DFT results

HSEsol run on Ca₄Sn₂N(001) surface (I4₁/amd), 7.2 Å film finished: electron work function = 3.39 eV
hybrid DFT (HSE06) run on IrCoGa₂(110) surface (P4/mmm), 8.3 Å film (remark: doubtful) finished: electron work function = 4.70 eV
MS-PBEl run on Nb₂CN(112̄0) surface (P6₃/mmc), 7.8 Å film finished: electron work function = 3.40 eV
DFT (PBEsol) run on Fe₃Sn(101̄0) surface (P6₃/mmc), 13.9 Å film finished: electron work function = 4.62 eV
DFT (r2SCAN) run on AuIn(101̄0) surface (P6₃/mmc), 7.4 Å film (remark: doubtful) finished: electron work function = 3.98 eV
DFT (LDA) run on Cu₂NiO₃(010) surface (Pmmn), 14.0 Å film (remark: not the ground state; doubtful) finished: electron work function = 5.11 eV
vdW-DF2 run on BaMg₂AgSi(100) surface (I4mm), 9.1 Å film finished: electron work function = 3.45 eV
r2SCAN+SOC run on V₅WRu₄(110) surface (P4/mmm), 4.2 Å film finished: electron work function = 4.64 eV
hybrid DFT (HSE06) run on Ni₂Cu₃Al₃(101̄0) surface (P6̄2m), 16.8 Å film finished: electron work function = 4.56 eV
DFT (LDA) run on MoRu₆Al₅(001) surface (Immm), 6.3 Å film finished: electron work function = 4.76 eV
DFT (PBEsol) run on Pt₆Ni₅Al(100) surface (C2/m), 19.4 Å film finished: electron work function = 5.39 eV
DFT (r2SCAN) run on NbO(110) surface (Pm3̄m), 3.9 Å film finished: electron work function = 3.06 eV
optPBE-vdW run on PdAu₃In(110) surface (Cmcm), 8.0 Å film finished: electron work function = 4.91 eV
DFT (PBEsol) run on RhPdZnGa(110) surface (F4̄3m), 8.5 Å film finished: electron work function = 4.94 eV
HSE12s run on Fe₂PtNi(112̄0) surface (R3̄m), 3.9 Å film (remark: doubtful) finished: electron work function = 4.40 eV
DFT (PBEsol) run on Fe₂Pd₈Au(100) surface (C2/m), 13.2 Å film finished: electron work function = 4.62 eV